Computed values

1. (010)-oriented triclinic GaSe$_2$ surface (P$\bar{1}$, #2): r2SCAN+rVV10 surface energy 0.15 J m-2
2. (100)-oriented monoclinic CdZn$_3$Ga$_4$Sb$_4$Te$_4$ surface (Cm, #8): r2SCAN+rVV10 surface energy 0.41 J m-2
3. (100)-oriented triclinic La$_7$BiAuTa$_7$O$_{32}$ surface (P1, #1): r²SCAN surface energy 0.96 J m-2
4. (001)-oriented tetragonal Fe$_5$Pt$_4$Au surface (P4/mmm, #123): r²SCAN surface energy 1.54 J m-2
5. (10$\bar{1}$4)-oriented rhombohedral Mg$_2$TiO$_3$ surface (R3m, #160): r²SCAN (remark: may be polar) surface energy 1.39 J m-2
6. La4Pt9Ga24 (C2/m), (110) surface: r²SCAN surface energy 1.24 J m-2
7. (100)-oriented tetragonal PbSn$_2$O$_6$ surface (P4$_2$/mnm, #136): r²SCAN surface energy 1.25 J m-2
8. Zr2GeO6 (C2/c), (110) surface: r²SCAN surface energy 1.38 J m-2
9. (310)-oriented tetragonal VW$_4$Ge$_2$Si surface (I4/mcm, #140): r²SCAN surface energy 2.29 J m-2
10. (010)-oriented orthorhombic Cs$_2$Cd$_3$Te$_4$ surface (Ibam, #72): r²SCAN surface energy 0.26 J m-2
11. (110)-oriented chalcopyrite InAlAs$_2$ surface: r²SCAN surface energy 0.70 J m-2
12. (010)-oriented orthorhombic NiAl$_2$GeO$_6$ surface (Pna2$_1$, #33): r2SCAN+U surface energy 1.43 J m-2
13. (01$\bar{1}$5)-oriented corundum-type Ga$_2$O$_3$ surface: r²SCAN surface energy 1.56 J m-2
14. (113)-oriented tetragonal Fe$_3$NiAl$_4$ surface (P4/mmm, #123): r²SCAN surface energy 2.12 J m-2
15. Ba2Cu2Te (R-3m), (01-15) surface: PBEsol surface energy 0.39 J m-2
16. Cs3W2Si2N8 (P-4m2), (100) surface: r²SCAN surface energy 0.98 J m-2